Computed values

Calculations on GaN (101̄0) surface, bare before adsorption, with 6.1 × 10¹⁴ H atoms/cm² adsorbed (simulation cell with a 0.99 nm² cross-section parallel to the surface) with HSE06//r2SCAN+rVV10 yield a highest occupied level of the slab's upper half (relative to vacuum) of -6.37 eV and a lowest unoccupied level of the slab's upper half (relative to vacuum) of -2.49 eV.